DFT results

According to HSE06, RbVBr6 in F-43m (+1.5% uniaxial strain along [001]) has a density of 3.430 g/cm³, a mean distance to the nearest neighbour of 2.583 Å, a shortest distance from V to its first shell of neighbours of 2.417 Å and a longest distance from V to its first shell of neighbours of 2.423 Å.
According to r2SCAN, NbSi in #216 has a density of 4.223 g/cm³, a mean distance to the nearest neighbour of 2.491 Å, a lattice constant a of 5.752 Å and a shortest distance from Nb to another atom of 2.491 Å.
According to PBEsol, Hf2CoAl3 in Cmmm has a density of 8.502 g/cm³, a mean distance to the nearest neighbour of 2.700 Å, a lattice constant a of 3.817 Å, a lattice constant b of 12.09 Å, a lattice constant c of 4.206 Å and a mean distance from the Hf site to its 12 nearest neighbours of 2.872 Å.
According to r2SCAN, TiNb5Ga2C2 in Amm2 has a density of 7.618 g/cm³, a mean distance to the nearest neighbour of 2.266 Å, a lattice constant a of 8.384 Å, a lattice constant b of 3.255 Å, a lattice constant c of 10.80 Å and a mean distance from the Nb site to its 2 nearest neighbours of 2.196 Å.